DFT results

Compound & Space group & System & Functional & Remark & Result \\
\hline
amorphous In-Zn oxide (In:Zn = 1:5) & - & O atom (bonded to 4 Zn; 3.60 Å from the defect) at interstitial H (charge +1; as a hydroxyl; nearest metals Zn at 2.3 Å, Zn at 2.4 Å, Zn at 2.5 Å, Zn at 2.5 Å and Zn at 2.8 Å) & r2SCAN & such values missed their lab check; a learned potential made the glass & ¹⁷O C_Q -1.38 MHz; asymmetry parameter of the nuclear quadrupole interaction 0.38 \\
amorphous In-Ga-Zn-O (In:Ga:Zn = 1:2:1) & - & O atom (bonded to 2 In and 2 Ga; 3.97 Å from the defect) at an O vacancy with one H 2.3 Å away (charge -1; as H on metal; the missing O was bonded to 1 In, 2 Ga and 1 Zn; the metals nearest to the vacant site are Ga at 1.6 Å, In at 1.7 Å, Ga at 2.5 Å, Zn at 2.6 Å and In at 3.7 Å) & HSE06 on r2SCAN geometries & such values missed their lab check; a learned potential made the glass; metals trap two of the electrons, and in HSE06 such forms are almost never as stable as charge +1; the sign means little, as η is near 1 & ¹⁷O C_Q 2.68 MHz \\
the reaction AlCpI* → Al(Cp)* + I* on Al/Cu-terminated θ-CuAl2(101) & - & - & rev-vdW-DF2 & - & length of the breaking Al-I bond in the transition state 2.96 Å; abs(ν_imag) at the TS, rigid slab 49 cm⁻¹; Q_ads^TS (Bader, net) 0.06 e; change in forward activation energy on including zero-point energy 0.01 eV \\
NbF5 adsorbed on the Si-terminated NbSi2(10-12) surface pre-covered by 9.8 H nm⁻² & - & supercell area of 1.53 nm² & rev-vdW-DF2 & it may split as it lands & longest niobium-fluorine bond length in the adsorbate 1.90 Å \\
sapphire (Al2O3) & - & Mn replacing Al, charge 0, spin 2, about C1 symmetry, nucleus: Al with 6 O at 1.85 to 1.97 Å, 2.81 Å from the atom with the most spin & HSE06 & the isotropic part lacks core polarization & smallest-magnitude principal component of A(²⁷Al) 1.59 MHz; intermediate-magnitude principal value of the ²⁷Al hyperfine tensor 1.61 MHz; largest-magnitude principal value of the ²⁷Al hyperfine tensor 4.35 MHz \\
an N vacancy near the interface of SiO2 on GaN(1-100) & - & 1.8 Å into the GaN from interface 2, at a site bonded to 4 Ga & TASK & one site in one model; shallow levels aren't counted; the defect moves or rebonds away from this site; a charge may be bound only by the small cell & energetically favoured charge state with EF at the top of the GaN valence band 3 e \\
amorphous gallium zinc oxide with an atomic Ga:Zn ratio of 1:5 & - & O atom (bonded to 4 Zn at 1.92 to 2.12 Å), quenched structure 4, no defects & LAK on r2SCAN geometries & such values missed their lab check; a learned potential made the glass & ¹⁷O C_Q 1.50 MHz \\
gas-phase dissociative electron attachment e⁻ + Sb(SiMe3)Cl2 → SbCl2⁻ + SiMe3 & - & - & PBE0-D3(BJ)//ωB97X-D3(BJ) & not checked against measurements; a ground state's spin is unsure & thermochemical onset at 0 K 0.74 eV \\
the reaction SiHCl3* → SiCl3* + H* on Si-terminated tetragonal MoSi2(112) precovered with 8.1 CO per nm² & - & 1.24 nm² cell & RPBE//rev-vdW-DF2 & the layer has a lower arrangement that the search missed; the surface itself rearranges; counts from the reactant's rearranged layer; the top may be too high, as its layer is in a higher form than the reactant's; may include a further rebuilding of the surface; any barrier to entering the layer is left out; only an estimate, as no saddle converged & apparent activation barrier, referenced to the gas-phase reactant 0.95 eV \\
an extra O atom in amorphous Mo36Si18N46 & - & in one cell, at the highest saddle of the easiest endless path, with nearby atoms Si 1.61, Mo 1.89, N 2.22 Å away & r2SCAN & a learned potential made the glass & ωim of O in the fixed host, lowest of three modes 111 cm⁻¹; second-highest of the three vibrational frequencies of O in the frozen host 486 cm⁻¹; O vibrational frequency (frozen host, highest of three modes) 907 cm⁻¹ \\
amorphous HfO2 with 6.7 OH per nm², then with OH replaced by F at 6.7 per nm² & - & recoil ejection of HfF from the surface, outward normal kick, whole HfF moiety with shared ligands, anchored by 4 Hf-O, 2 Hf-F and 1 F-Hf bonds, Hf 3.49 Å below the highest atom, 1.19 nm² cell, 0 K & r2SCAN & not checked against measurements; a learned potential made the glass & energy cost of removing a neutral HfF group with both fragment and surface held rigid 21.75 eV \\
TiSi2 & #63 & Ni in solid solution, chemical potentials bounded by the elemental phases or spontaneous vacancy formation, competing compounds not considered & r2SCAN & not checked against measurements & equilibrium activation energy for diffusion by the interstitial mechanism, relative to its most stable site (Ti-rich limit) 4.52 eV; equilibrium activation energy for diffusion by the interstitial mechanism, relative to its most stable site (Si-rich limit) 3.81 eV \\
amorphous Sc2O3 & - & one Kr atom & transition-state theory on r2SCAN+rVV10 & not checked against measurements; a learned potential made the glass; uncertain by an order of magnitude or more; a real film may be far more permeable; in some cells a lower path may be missing, or counted from a lower form of the glass, or one of the path's saddles is unconfirmed, so the barrier may be too low & log10 P (P in mol m⁻¹ s⁻¹ Pa⁻¹, dilute gas, 25 °C, median of 5 cells) -113.8; log10 P (P in mol m⁻¹ s⁻¹ Pa⁻¹, dilute gas, 200 °C, median of 5 cells) -77.0; log10 P (P in mol m⁻¹ s⁻¹ Pa⁻¹, dilute gas, 400 °C, median of 5 cells) -58.4 \\
diffusion of the Ir vacancy along the coincidence interface of IrAl(110) with O-terminated α-quartz SiO2(0001) & - & matched at 10:6 surface cells, rotated by 0°, SiO2 strained by 1.4% and -0.6% & RPBE & the same calculation in r2SCAN missed its lab check; an idealized interface & energy of the defect at the boundary minus that of the same defect in bulk IrAl -0.27 eV \\
initially clean buckled-dimer Si(100)-p(2×2) with 13.5 F atoms added per nm² & - & one impact of a neutral 50 eV Ar atom, incident at 55° from the normal, on a line that passes 1.98 Å from F 1.0 Å above the top and 0.81 Å from F 0.9 Å above the top, slab at 0 K & r2SCAN molecular dynamics & the slab is thin for this impact; one trajectory, not a mean & final KE of the retained atoms (t = 538 fs) 5.75 eV; net potential energy gained by the end of the 538 fs simulation 15.15 eV; energy extracted by the damping forces emulating the rest of the solid over the whole 538 fs run 20.07 eV \\
3C-SiC & F-43m & Ga on C's site, charge +1, 2 unpaired electrons, no free-carrier scattering, 1e20 defects/cm³ & HSE06 (partly with r2SCAN force constants) + T-matrix and Boltzmann transport & the same calculation in r2SCAN missed its lab check on dopants that give free carriers; the defect's scattering is probably a little low; leaves out scattering by the defect's spin or reorientation; may not be converged in the phonon mesh; rough, as its electronic state depends on the k-points & κ_lat at room temperature with boundary scattering (L = 20 nm) 26.8 W/m-K; κ_lat at room temperature with boundary scattering (L = 100 nm) 51.7 W/m-K; κ_lat at room temperature with boundary scattering (L = 1000 nm) 77.9 W/m-K \\
amorphous In-Ga-Zn oxide (In:Ga:Zn = 1:1:4) & - & Ga atom (bonded to 4 O; 3.94 Å from the defect) at interstitial H (charge -1; as a hydroxyl; nearest metals Zn at 2.5 Å, In at 2.6 Å, Zn at 2.9 Å, In at 2.9 Å and Zn at 3.4 Å) & HSE06 on r2SCAN geometries & such values missed their lab check; a learned potential made the glass; metals trap two of the electrons, and in HSE06 such forms are almost never as stable as charge +1; includes a lasting rearrangement of the glass & ⁷¹Ga quadrupolar coupling constant C_Q -13.3 MHz \\
amorphous InGaZnO4 with 6.9 OH per nm² & - & band of the Ga-O stretch of O bonded to Ga and Si (one mode per cell) at the reacting site after the step O-SiH3* + H2O → O-SiH2(OH)* + H2 (earlier: SiH3(NiPr2) binds at O-H and loses NiPr2 as HNiPr2), 1.2 nm² cell & rev-vdW-DF2 & one small patch, and a learned potential made the glass; the product may have lower forms & mean internuclear distance r of the bonds taking part in the stretch 1.809 Å \\
gas-phase reaction Al(CH3CH(CH3)O)(CH3)(OH) + H2O → Al(CH3CH(CH3)O)(OH)2 + CH4 & - & - & transition-state theory with Eckart tunneling on r2SCAN-D4//ωB97X-D3(BJ) & the same calculation in ωB97M-V missed its lab check on rates & log10 k_HPL at 100 °C (k in cm³/molecule/s) -11.4; log10 k_HPL at 200 °C (k in cm³/molecule/s) -11.9; log10 k_HPL at 300 °C (k in cm³/molecule/s) -12.2; log10 k_HPL at 400 °C (k in cm³/molecule/s) -12.3 \\
amorphous In-Ga-Zn-O (In:Ga:Zn = 4:1:1) & - & O atom (bonded to 4 In; 2.86 Å from the defect) at an O vacancy (charge +2; the missing O was bonded to 2 In and 1 Zn; nearest metals Zn at 1.9 Å, In at 1.9 Å, In at 2.3 Å, In at 3.1 Å and In at 3.2 Å) & LAK on r2SCAN geometries & such values missed their lab check; a learned potential made the glass & ¹⁷O C_Q 2.06 MHz \\
a bilayer of SnSSe (S-Sn-Se from the bottom) on SnSSe (Se-Sn-S from the bottom) with its upper layer shifted 5/6 of the cell's long diagonal from AcB BaC stacking & - & sites lettered from the bottom, anions in capitals, AcB CbA is at 1/3 & r2SCAN+rVV10 & not checked against measurements & energy relative to AcB CbA stacking 43.00 meV per unit cell; interlayer distance between facing atomic planes 3.465 Å \\
product complex for the gas-phase ligand-exchange reaction MoO2Cl2 + In(CH3)3 → MoO2(CH3)Cl + In(CH3)2Cl & - & calculated as a singlet & PW6B95-D3(BJ)//ωB97X-D3(BJ) & not checked against measurements & enthalpy change from the free reactants at 298 K -113.9 kJ/mol \\
WSi2 & #139 & Bi diffusion via vacancies, on the Si sublattice, in a pair with one Si vacancy & RPBE on r2SCAN geometries & the same calculation in r2SCAN missed its lab check; may not be converged with the cell's size & Q at fixed vacancy concentration -0.14 eV \\
ordered Ge0.25Si0.75 & #115 & Ce replacing Si, ordered alloy, Wyckoff 2g, site coordination 2 Si + 2 Ge, d_avg = 2.38 Å & r2SCAN & this charge state isn't settled; may be far off, from a poor partition & Q_Bader(Ce), q = 0 1.39 e \\
gas-phase formation of Ti(OH)3I and HI from Ti(OH)2I2 and H2O by protonolysis & - & - & r2SCAN-D4//ωB97X-D3(BJ) & the same calculation in ωB97M-V missed its lab check on activation energies; the saddle lies below the separated products & enthalpy barrier at 298 K with respect to the free reactants on the singlet potential energy surface 2.7 kJ/mol \\
CCHCC adsorbed on Al/Ir-terminated IrAl(110) precovered with 15.6 Al per nm² & - & 1.02 nm² cell & r2SCAN+rVV10//rev-vdW-DF2 & the same calculation in rev-vdW-DF2 missed its lab check on clean surfaces; an adsorbed state may be short-lived & E_form using CH4 gas and H2 gas as references 6.76 eV; change in adsorption energy relative to the clean surface (positive = weaker binding) -0.33 eV \\
Ar at the Σ5 (210)[001] symmetric tilt grain boundary in bcc Mo & - & most stable site, one solute atom per 0.89 nm² & r2SCAN & - & shortest Ar–Mo interatomic distance involving the solute 2.61 Å; Q_Bader(Ar solute) -0.28 e; V_Voronoi of the Ar solute 17.8 Å3 \\
amorphous In-Ga-Zn oxide (In:Ga:Zn = 1:4:1) & - & In atom (with a share of the trapped electrons; neighbours O at 2.21, 2.22, 2.24 and 2.29 Å; nearest metal Ga at 2.71 Å; 1.19 Å from the defect) at an O vacancy (charge 0; the missing O was bonded to 1 In and 2 Ga; nearest metals In at 1.2 Å, Ga at 1.6 Å, Ga at 3.2 Å, Ga at 3.3 Å and Ga at 3.4 Å) & LAK ΔSCF on r2SCAN geometries & not checked against measurements; a learned potential made the glass; includes a lasting rearrangement of the glass & In 3d binding energy relative to the average for indium in the defect-free film -0.38 eV \\
SrHfO3 perovskite (2 Gd_Sr + 1 Sr vacancy per 8 f.u.) & - & cell relaxed to zero stress, most favorable configuration found, in space group Pm, pseudocubic coordinate system with a ≤ b ≤ c & LDA & the same calculation in PBEsol on the r2SCAN+rVV10 structure missed its lab check & high-frequency dielectric constant along a 4.43; optical dielectric constant along the b axis 4.45; ε∞ along c 4.54 \\
sphalerite-type AlN with Li and P occupying 12.5% and 12.5% of the cation sublattice, respectively & - & no applied stress, one SQS realization with cell contents Al36Li6P6N48 & LDA & the same calculation in HSE06 missed its lab check & calculated VBM–CBM gap (counting any defect levels) 1.16 eV \\
PtAl2 & Fm-3m & B trapped at a vacancy of Al, B next to 3 Pt and 3 Al & r2SCAN & - & shortest B-Pt interatomic distance 2.21 Å; shortest B-Al interatomic distance 2.63 Å; distance from B to the nearest ideal Al lattice site (vacant) 0.71 Å \\
reaction Sc(MeCp)* → Sc(cyclo[C(CH2)CHCHCHCH])* + H* on Sc/Si-terminated ScSi(010) (axes c < a < b) & - & - & harmonic transition-state theory on optB88-vdW//rev-vdW-DF2 & the same calculation in rev-vdW-DF2 missed its lab check on barriers; the barrier may be too low, as DFT didn't follow the whole path & log10 k_fwd (s⁻¹) at 200 °C 8.6; log10 k_fwd (s⁻¹) at 300 °C 9.3; log10 k_fwd (s⁻¹) at 400 °C 9.7; lg(k_rev/s⁻¹) at 300 °C, site-normalised, unit coverages 5.5 \\